Computed values

[r2SCAN] monoclinic LuSe₄Ta (space group P2/c): electron band mass = 1.22 m_0
[PBEsol] rhombohedral CdPb₃SnTe₅ (space group R3m), (0001) in-plane biaxial strain of +1.6% (remark: doubtful): electron band mass = 0.12 m_0
[r2SCAN] trigonal Ba₃HfMn₂O₉ (space group P3̄m1), [0001]–[112̄0] shear strain: +1.5% (remark: doubtful): electron band mass = 0.61 m_0
[PBEsol+D3] orthorhombic MgS₆Zn₅ (space group C222), same cell size and shape as MgCd₅S₆: electron band mass = 0.14 m_0
[r2SCAN] Ba2WO5 (space group Pnma), +0.75% shear strain between [001] and [100] (remark: doubtful): electron band mass = 1.29 m_0
[r2SCAN] monoclinic Cs₃F₆Rh (space group C2/m), +2% [010] uniaxial strain (remark: doubtful): electron band mass = 2.20 m_0
[HSE06] hexagonal O₃W (space group P6/mmm): electron band mass = 0.28 m_0; vs measured: O3W (P21/c): electron mass = 0.9 m_e (298 K, approximate value)
[rev-vdW-DF2] monoclinic ordered ZrS₁.₅Se₀.₅ (space group C2/m): electron band mass = 0.44 m_0
[r2SCAN] monoclinic P₆PtSr (space group C2/m): electron band mass = 0.46 m_0
[r²SCAN+D3(BJ)] triclinic C₁₀H₈N₂S (space group P1̄), under an applied pressure of 3 GPa: electron band mass = 2.35 m_0
[optB88-vdW] orthorhombic O (space group Cmme): electron band mass = 0.56 m_0
[PBEsol] antiperovskite HNa₃Se: electron band mass = 0.31 m_0
[r2SCAN] Ca5MgTe5S (space group Cm), -1.5% biaxial strain in the (100) plane (remark: doubtful): electron band mass = 0.38 m_0
[mBJ] Rb3K2LiP2 (space group R-3m): electron band mass = 0.30 m_0
[LAK] monoclinic ordered Cd₂Sn₀.₅Si₀.₅O₄ (space group P2/m): electron band mass = 0.21 m_0
[r2SCAN] Cs2Ca2H2Cl3F (space group Cmcm): electron band mass = 0.60 m_0
[HSE06] N-Nb₂O₅, under biaxial strain of +2% in the (001) plane, other dimensions fixed: electron band mass = 0.78 m_0; vs measured: Nb2O5 (α): electron mass = 4 m_e (oxygen-deficient, n-type, Seebeck effect)
[r2SCAN] monoclinic HfO₅W (space group C2/m), +1% [001] uniaxial strain (remark: doubtful): electron band mass = 1.35 m_0
[PBEsol] triclinic ordered Sr₀.₅Ca₀.₅Sn₂O₅ (space group P1): electron band mass = 0.30 m_0
[HSE06] cristobalite-type GeO₂ (space group P4₁2₁2), -1.6% [110] uniaxial strain: electron band mass = 0.44 m_0
[HSE06+D3] monoclinic C₂H₈N₂ (space group P2₁/c), under an applied pressure of 2 GPa: electron band mass = 0.60 m_0
[optB88-vdW] RbAlSe2O8 (space group P-3m1), at 12 GPa: electron band mass = 0.53 m_0
[OFR2] Sc4SeSTe4 (space group Pm): electron band mass = 0.55 m_0
[r2SCAN] HgBe6Te7 (space group I-4m2): electron band mass = 2.53 m_0